Calculated properties

According to DFT (LDA), Pt2Sn2MoWS12 (C2) (remark: doubtful: it includes the strain energy of another functional's geometry) has a mixing energy relative to PtSnMoS6 and PtSnWS6 in the P312 structure of -0.305 meV atom⁻¹.